Simulation summary

Compound; System; Functional; Remark; Quadrupole coupling C_Q of ⁷¹Ga [MHz]; Field-gradient asymmetry η
amorphous InGaZnO4 of low density (5.53 g/cm³); "Ga atom (bonded to 5 O; 2.85 Å from the defect) at interstitial H (charge -1; as a hydroxyl; nearest metals Zn at 2.6 Å, In at 2.8 Å, Ga at 2.9 Å, Ga at 2.9 Å and In at 3.1 Å)"; r2SCAN meta-GGA; "such values missed their lab check; a learned potential made the glass; it may ionize in a larger cell; metals trap two of the electrons, and in HSE06 such forms are almost never as stable as charge +1"; -16.0; 0.74